1. Cu(111) (clean surface), surface Cu atom (bonded to 9 Cu, and to S of the adsorbate; 0.1 Å above the adsorbate-free surface's top heavy atom) beside intact adsorbed PhSH, coverage 1.14 per nm²: RPBE ΔSCF on r2SCAN+rVV10 geometries (remark: its lab check passed, but had no case like this) Cu 2p3/2 core-level binding energy (CLBE, Fermi-level reference, aligned to one measured peak) 932.78 eV, Cu 2p3/2 BE shift from the substrate signal -0.03 eV